Q: What does DFT (PBEsol) give for the band of the bend of OH bonded to Si (mixed with the Si-O stretch of OH bonded to Si; 2 modes per cell) at the reacting site before the step O-SiMe3* + ZnEt2 → O-ZnEt* + SiMe3Et (earlier: SiMe3(NMe2) binds at O-H and loses NMe2 as HNMe2) on α-cristobalite SiO₂(101) with a single-silanol density of 4.9 nm⁻² (supercell cross-section 1.6 nm²) (remark: not checked against measurements)?
A: The per-cell infrared absorption intensity for light polarized normal to the surface is 200 km/mol.